Relaxed structures from a DFT study of these cases, among others:
- the reaction HfBr3* + F* + HBr(g) → HfBr4* + HF(g) at the added Hf atom (originally bonded to 6 F) on HfF4(100) with one added HfF4 unit
- the reaction HfBr4* → HfBr4(g) at the added Hf atom (originally bonded to 6 F) on HfF4(100) with one added HfF4 unit
- the reaction Hf* + 4 F* → HfF4(g) at the added Hf atom (originally bonded to 6 F) on HfF4(100) with one added HfF4 unit
- the reaction Hf* + 4 F* + 4 HBr(g) → HfBr4(g) + 4 HF(g) at the added Hf atom (originally bonded to 6 F) on HfF4(100) with one added HfF4 unit
- the etch reaction HfF4(s) + 4 HBr(g) → HfBr4(g) + 4 HF(g) of bulk HfF4 (C2/c)
- the reaction HfBr3* + F* + SiBr4(g) → HfBr4* + SiFBr3(g) at the added Hf atom (originally bonded to 6 F) on HfF4(100) with one added HfF4 unit
- the reaction Hf* + 4 F* + 4 SiBr4(g) → HfBr4(g) + 4 SiFBr3(g) at the added Hf atom (originally bonded to 6 F) on HfF4(100) with one added HfF4 unit
- the added Hf atom (originally bonded to 6 F) carrying 3 Br (the surface has 3 F fewer) on HfF4(100) with one added HfF4 unit

They can include metastable forms and reference structures, such as a clean host or a free molecule. Learned potentials proposed many of the starting structures, and made any amorphous part.

A slab (Br4F128Hf33), relaxed in r2SCAN+rVV10 with the first 54 atoms held:
165
Lattice="12.5099 0 0 -3.1301 12.1119 0 0 0 35" pbc="T T F"
F 6.862 3.337 6
F -0.847 4.198 6.009
F -0.958 9.393 6
F 3.844 10.254 6.009
F 12.185 1.041 6.611
F 3.534 3.062 6.595
F 4.365 7.097 6.611
F 8.224 9.118 6.595
F 9.27 5.714 6.898
F 1.45 11.769 6.898
F 7.005 0.626 7.086
F -0.815 6.682 7.086
F 9.272 3.13 7.294
F 1.452 9.186 7.294
Hf 7.364 2.529 7.61
Hf 10.753 4.718 7.566
Hf -0.456 8.585 7.61
Hf 2.933 10.774 7.566
F 1.586 2.205 8.095
F 6.276 8.261 8.095
F 4.196 5.037 8.199
F 8.885 11.093 8.199
F 5.468 2.561 8.308
F 10.158 8.617 8.308
F 11.482 2.902 8.389
F 3.661 8.958 8.389
Hf -0.117 1.059 8.47
Hf 3.429 3.119 8.461
Hf 4.573 7.115 8.47
Hf 8.118 9.175 8.461
F 7.421 4.031 8.985
F -0.319 5.206 9.028
F -0.399 10.087 8.985
F 4.371 11.262 9.028
F 1.973 4.347 9.243
F 6.662 10.404 9.243
F 10.512 0.708 9.254
F 3.602 1.217 9.28
F 8.157 1.512 9.276
F 6.129 6.044 9.302
F 2.691 6.764 9.254
F 8.292 7.274 9.28
F 0.337 7.568 9.277
F -1.691 12.1 9.302
F 9.638 5.04 9.384
F 1.818 11.096 9.384
F 0.243 1.979 10.409
F 4.248 3.604 10.396
Hf 7.881 5.522 10.368
Hf 1.084 5.927 10.354
F 4.932 8.034 10.409
F 8.938 9.661 10.396
Hf 0.06 11.578 10.368
Hf 5.774 11.983 10.354
F 7.145 0.3 11.393
F 6.289 4.594 11.41
F 2.779 5.4 11.411
F -0.659 6.4 11.429
F 0.872 9.934 11.402
F -1.523 10.649 11.42
F 7.468 11.45 11.41
F 4.641 0.369 11.541
F 2.284 0.925 11.517
F 9.453 1.508 11.513
F 8.669 3.924 11.466
F 0.606 4.208 11.455
F 9.357 6.455 11.507
F 6.976 6.973 11.519
F 1.606 7.556 11.537
F 5.299 10.256 11.452
F -0.005 0.394 12.334
Hf 0.916 2.268 12.337
Hf 4.385 4.425 12.305
F 4.697 6.438 12.339
Hf 5.604 8.325 12.336
Hf 9.075 10.483 12.308
F 2.78 3.085 12.367
F 7.478 9.128 12.357
F 5.162 2.568 12.72
F 11.428 2.58 12.702
F 3.603 8.614 12.734
F 9.859 8.63 12.773
F 7.554 2.081 13.017
Hf 5.975 0.721 13.113
Hf 9.438 2.87 13.119
F 10.328 4.761 13.079
Hf 10.647 6.768 13.135
Hf 1.6 8.945 13.105
F 2.572 10.805 13.062
F -0.272 8.148 13.202
F 0.276 10.417 13.787
F 0.9 3.602 13.943
F 5.708 4.738 13.917
F -0.188 5.771 13.894
F 5.593 9.676 13.925
F -2.17 10.849 13.931
F 7.84 10.963 13.945
F 4.507 11.868 13.921
F 9.723 1.01 14.037
F 1.618 1.19 14.037
F 3.184 4.919 13.969
F 8.675 6.551 13.968
F 1.942 7.048 14.03
F 6.286 7.264 14.033
F 4.11 0.576 14.104
F 8.087 4.134 14.059
F 6.2 1.506 15.023
F 10.222 3.219 15.031
Hf 1.43 5.286 15.057
Hf 7.151 5.656 15.08
F -1.783 7.348 15.107
F 2.227 9.282 15.057
Hf 6.127 11.338 15.068
Hf -0.652 11.714 15.086
F -0.935 9.674 15.771
F 2.342 3.681 16.017
F 6.978 9.69 16.041
F 5.356 6.013 16.126
F 0.476 6.919 16.115
F 4.477 10.467 16.077
F 8.357 0.707 16.245
F 6.742 3.938 16.244
F -0.143 4.476 16.165
F 8.922 5.221 16.202
F 10.728 0.013 16.297
F 0.985 11.191 16.282
F -2.309 11.837 16.336
F 2.813 1.179 16.383
F 7.48 7.213 16.39
F 2.702 6.045 16.508
Hf 6.899 1.995 16.988
Hf 10.487 4.094 16.969
Hf -0.956 8.083 17.021
F 3.72 8.279 16.981
Hf 2.648 10.135 16.977
F 11.552 2.27 17.064
F 4.882 2.405 17.057
F 9.528 8.37 17.103
F 8.8 2.897 17.225
F 6.143 0.05 17.291
F 10.908 6.123 17.385
F 1 8.925 17.437
Hf 2.925 2.711 17.835
Hf 4.194 6.494 17.81
Hf 7.51 8.722 17.804
Hf 12.009 0.427 17.883
F 8.53 10.509 17.983
F 4.191 4.516 18.132
F 1.177 1.52 18.241
F -1.333 9.871 18.206
F 6.001 7.23 18.373
F 1.724 4.03 18.529
F 6.086 9.771 18.475
F 10.573 3.993 18.838
F 3.136 9.991 18.776
F 6.854 2.149 18.853
F 10.526 0.791 18.976
F -0.74 7.783 19.099
F 3.604 1.922 19.404
F 3.298 6.862 19.412
Br 8.636 8.036 20.027
Hf -1.265 9.457 20.247
Br -2.705 11.625 20.468
Br 0.853 10.615 20.573
Br -1.393 8.375 22.465
